CHGNet 0.3.0 (machine-learned potential) run on MnSe (P63/mmc, No. 194) (remark: not the ground state; doubtful: it relaxed to a cell whose proportions differ from the given one's by over 8%) finished: Hill shear modulus = 14.45 GPa, Young's modulus (Voigt–Reuss–Hill average) = 39.85 GPa, c11 = 75.86 GPa, c12 = 46.81 GPa, c13 = 41.96 GPa, c33 = 80.12 GPa
PET-OMAD-S (machine-learned potential) run on BaPd2Si (P63/mmc, No. 194) finished: Hill shear modulus = 21.19 GPa, Young's modulus (Voigt–Reuss–Hill average) = 57.49 GPa, c11 = 120.8 GPa, c12 = 65.02 GPa, c13 = 40.64 GPa, c33 = 85.56 GPa
GFN1-xTB (tight binding) run on Pd8Ge (I4/mmm, No. 139) (remark: doubtful: it relaxed to a cell whose proportions differ from the given one's by over 8%) finished: Hill shear modulus = 17.06 GPa, Young's modulus (Voigt–Reuss–Hill average) = 49.14 GPa, c11 = 154.5 GPa, c12 = 125.4 GPa, c13 = 133.7 GPa, c33 = 140.9 GPa
PBEsol run on ZnCN2 (P63/mmc) finished: Hill shear modulus = 28.56 GPa, Young's modulus (Voigt–Reuss–Hill average) = 79.55 GPa, c11 = 156.4 GPa, c12 = 71.96 GPa, c13 = 86.38 GPa
PET-MAD-S 1.6 (machine-learned potential) run on Ta2VMo5 (I4/mmm, No. 139) finished: Hill shear modulus = 82.19 GPa, Young's modulus (Voigt–Reuss–Hill average) = 213.4 GPa, c11 = 281.9 GPa, c12 = 139.3 GPa, c13 = 106.8 GPa, c33 = 315.6 GPa
SevenNet-l3i5 (machine-learned potential) run on CsPdO6Br (P312, No. 149) finished: Hill shear modulus = 16.94 GPa, Young's modulus (Voigt–Reuss–Hill average) = 45.11 GPa, c11 = 115.8 GPa, c12 = 62.98 GPa, c13 = 16.31 GPa, c33 = 45.49 GPa
PET-MAD-S 1.6 (machine-learned potential) run on AgScSe2 (P3m1, No. 156) finished: Hill shear modulus = 14.12 GPa, Young's modulus (Voigt–Reuss–Hill average) = 39.35 GPa, c11 = 91.89 GPa, c12 = 40.82 GPa, c13 = 47.67 GPa, c33 = 101.0 GPa
PBEsol run on Ba2CN2H2 (P-3m1, No. 164) finished: Hill shear modulus = 9.04 GPa, Young's modulus (Voigt–Reuss–Hill average) = 25.29 GPa, c11 = 64.74 GPa, c12 = 27.96 GPa, c13 = 29.97 GPa
SevenNet-0 (machine-learned potential) run on Ca4PbSeI2 (P2/m, No. 10) (remark: doubtful: it relaxed to a cell whose proportions differ from the given one's by over 8%) finished: Hill shear modulus = 9.74 GPa, Young's modulus (Voigt–Reuss–Hill average) = 26.01 GPa, ν (Hill average) = 0.335, longitudinal sound speed in the polycrystalline material = 2.983 km/s, speed of sound (shear waves, polycrystal) = 1.486 km/s, Θ_D (elastic) = 154.9 K
r²SCAN run on HfTiNi (Pnma, No. 62) finished: Hill shear modulus = 44.85 GPa, Young's modulus (Voigt–Reuss–Hill average) = 122.0 GPa, ν (Hill average) = 0.360, longitudinal sound speed in the polycrystalline material = 4.627 km/s, speed of sound (shear waves, polycrystal) = 2.162 km/s, Θ_D (elastic) = 285.0 K
PET-OMat-S (machine-learned potential) run on La3Ru2Si3 (C2/m, No. 12) finished: Hill shear modulus = 29.02 GPa, Young's modulus (Voigt–Reuss–Hill average) = 75.62 GPa, ν (Hill average) = 0.303, longitudinal sound speed in the polycrystalline material = 4.039 km/s, speed of sound (shear waves, polycrystal) = 2.147 km/s, Θ_D (elastic) = 250.5 K
LDA run on ZrS2 (R-3m, No. 166) finished: Hill shear modulus = 19.20 GPa, Young's modulus (Voigt–Reuss–Hill average) = 50.03 GPa, c11 = 144.7 GPa, c12 = 31.35 GPa, c13 = 14.25 GPa
MACE-MPA-0 (machine-learned potential) run on Co2VGeSi2 (P4/mmm, No. 123) finished: Hill shear modulus = 48.19 GPa, Young's modulus (Voigt–Reuss–Hill average) = 134.4 GPa, c11 = 313.6 GPa, c12 = 183.6 GPa, c13 = 180.0 GPa, c33 = 229.6 GPa
SevenNet-0 (machine-learned potential) run on ZnHg3STe3 (R3m, No. 160) finished: Hill shear modulus = 8.74 GPa, Young's modulus (Voigt–Reuss–Hill average) = 24.29 GPa, c11 = 48.60 GPa, c12 = 29.23 GPa, c13 = 28.83 GPa, c33 = 61.19 GPa
SevenNet-0 (machine-learned potential) run on Cr2Ge4SeTe5 (C2/m) finished: Hill shear modulus = 27.43 GPa, Young's modulus (Voigt–Reuss–Hill average) = 68.70 GPa, ν (Hill average) = 0.252, longitudinal sound speed in the polycrystalline material = 3.689 km/s, speed of sound (shear waves, polycrystal) = 2.124 km/s, Θ_D (elastic) = 239.2 K
r²SCAN run on K2AgCoCl6 (P-3m1, No. 164) finished: Hill shear modulus = 6.24 GPa, Young's modulus (Voigt–Reuss–Hill average) = 16.46 GPa, c11 = 32.48 GPa, c12 = 10.29 GPa, c13 = 3.66 GPa
MACE-MPA-0 (machine-learned potential) run on K2SrSb2O7 (I4/mmm, No. 139) finished: Hill shear modulus = 47.76 GPa, Young's modulus (Voigt–Reuss–Hill average) = 114.2 GPa, c11 = 195.6 GPa, c12 = 35.62 GPa, c13 = 24.45 GPa, c33 = 70.50 GPa
PET-OMat-S (machine-learned potential) run on CaAgBi (P-6m2, No. 187) finished: Hill shear modulus = 18.03 GPa, Young's modulus (Voigt–Reuss–Hill average) = 46.77 GPa, c11 = 84.88 GPa, c12 = 44.56 GPa, c13 = 21.10 GPa, c33 = 40.09 GPa
MACE-MPA-0 (machine-learned potential) run on MgScAlHfO6 (R3) finished: Hill shear modulus = 85.66 GPa, Young's modulus (Voigt–Reuss–Hill average) = 219.4 GPa, c11 = 315.6 GPa, c12 = 130.4 GPa, c13 = 92.47 GPa, c33 = 255.9 GPa
MACE-MPA-0 (machine-learned potential) run on Pb2Mo2NO5 (P4/mmm, No. 123) finished: Hill shear modulus = 45.68 GPa, Young's modulus (Voigt–Reuss–Hill average) = 124.9 GPa, c11 = 199.8 GPa, c12 = 148.9 GPa, c13 = 120.3 GPa, c33 = 231.8 GPa
PBEsol run on Pb5S3Se2 (Immm, No. 71) finished: Hill shear modulus = 31.69 GPa, Young's modulus (Voigt–Reuss–Hill average) = 80.28 GPa, ν (Hill average) = 0.267, longitudinal sound speed in the polycrystalline material = 3.529 km/s, speed of sound (shear waves, polycrystal) = 1.990 km/s
SevenNet-l3i5 (machine-learned potential) run on CaMg2Ru (Cmcm, No. 63) finished: Hill shear modulus = 20.38 GPa, Young's modulus (Voigt–Reuss–Hill average) = 53.09 GPa, ν (Hill average) = 0.303, longitudinal sound speed in the polycrystalline material = 4.543 km/s, speed of sound (shear waves, polycrystal) = 2.416 km/s, Θ_D (elastic) = 284.4 K
r²SCAN run on Ta3Ni (Pm-3n, No. 223) finished: Hill shear modulus = 102.6 GPa, Young's modulus (Voigt–Reuss–Hill average) = 265.9 GPa, c11 = 429.9 GPa, c12 = 110.4 GPa, c44 = 75.72 GPa, ν (Hill average) = 0.296
PET-OMat-S (machine-learned potential) run on Mg6S5Te (R3, No. 146) finished: Hill shear modulus = 17.12 GPa, Young's modulus (Voigt–Reuss–Hill average) = 46.02 GPa, c11 = 75.14 GPa, c12 = 41.38 GPa, c13 = 34.88 GPa, c33 = 71.14 GPa
PET-OMat-S (machine-learned potential) run on Nb4CrFe3 (P4/mmm) finished: Hill shear modulus = 55.17 GPa, Young's modulus (Voigt–Reuss–Hill average) = 150.8 GPa, c11 = 274.3 GPa, c12 = 152.0 GPa, c13 = 145.3 GPa, c33 = 269.2 GPa
rVV10 run on C22H32Te4 (P-1, No. 2) finished: Hill shear modulus = 5.16 GPa, Young's modulus (Voigt–Reuss–Hill average) = 13.71 GPa, ν (Hill average) = 0.328
r²SCAN run on Ge5Si3 (P-4m2, No. 115) finished: Hill shear modulus = 60.80 GPa, Young's modulus (Voigt–Reuss–Hill average) = 146.5 GPa, c11 = 173.1 GPa, c12 = 23.95 GPa, c13 = 52.13 GPa
SevenNet-l3i5+D3(BJ) (machine-learned potential) run on Sb8S9 (R-3m, No. 166) finished: Hill shear modulus = 20.23 GPa, Young's modulus (Voigt–Reuss–Hill average) = 53.63 GPa, c11 = 87.25 GPa, c12 = 40.17 GPa, c13 = 40.94 GPa, c33 = 55.19 GPa
SevenNet-l3i5 (machine-learned potential) run on VRh7 (P-6m2, No. 187) finished: Hill shear modulus = 76.11 GPa, Young's modulus (Voigt–Reuss–Hill average) = 207.7 GPa, c11 = 382.4 GPa, c12 = 205.7 GPa, c13 = 184.8 GPa, c33 = 380.6 GPa
r²SCAN run on SrTlO6Br (P312, No. 149), lattice fixed to that of SrTlO6I finished: Hill shear modulus = 31.13 GPa, Young's modulus (Voigt–Reuss–Hill average) = 80.87 GPa, c11 = 151.0 GPa, c12 = 83.09 GPa, c13 = 29.91 GPa
PET-OMat-S (machine-learned potential) run on TiCu2Al (P63/mmc, No. 194) finished: Hill shear modulus = 69.33 GPa, Young's modulus (Voigt–Reuss–Hill average) = 176.4 GPa, c11 = 227.6 GPa, c12 = 95.82 GPa, c13 = 66.25 GPa, c33 = 248.6 GPa
BEEF-vdW run on La2Ni2O7 (Fd-3m) finished: Hill shear modulus = 66.11 GPa, Young's modulus (Voigt–Reuss–Hill average) = 172.6 GPa, c11 = 217.3 GPa, c12 = 113.3 GPa, c44 = 77.62 GPa